formula	symmetry	functional	result
monoclinic Li2ScOsO6	P21/c, #14	r²SCAN	site-projected magnetic moment of Os 0.45 μB
cubic Cu3MgNi4O12	Im-3, #204	r2SCAN+U	site-projected magnetic moment of Cu 0.10 μB; site-projected magnetic moment of Ni 0.98 μB; site-projected magnetic moment of O -0.11 μB
trigonal Cs3Na2ZnF9	P-3m1, #164	r²SCAN	site-projected magnetic moment of Zn 0.32 μB
monoclinic Rh3Pt2Cu	C2/m, #12	r²SCAN	site-projected magnetic moment of Cu 0.11 μB
triclinic NiNb3(PO4)6	P1, #1	r2SCAN+U	site-projected magnetic moment of Ni 1.16 μB
tetragonal Ti2NiAl	P4/mmm, #123	r²SCAN	site-projected magnetic moment of Ni 0.23 μB
hexagonal TaWSe4	P-6m2, #187	r2SCAN+rVV10	site-projected magnetic moment of Ta 0.34 μB
Y5GeSi2	I4/mcm	r²SCAN	site-projected magnetic moment of Ge -0.05 μB
Ca6Tc2N6H	R-3	r²SCAN	site-projected magnetic moment of Tc 0.10 μB
rhombohedral Nb2Fe3Co	R-3m, #166	r²SCAN	site-projected magnetic moment of Nb 0.10 μB; site-projected magnetic moment of Fe 2.63 μB; site-projected magnetic moment of Co 1.80 μB
monoclinic CrP2S7	C2, #5	r2SCAN+rVV10	site-projected magnetic moment of Cr 2.41 μB
tetragonal CoNiGa2	P4/mmm, #123	r²SCAN	site-projected magnetic moment of Co 0.90 μB; site-projected magnetic moment of Ni 0.11 μB